First-principles data

[r2SCAN+SOC] SrPt2SbGe (P4/nmm): V/N = 21 Å³ per atom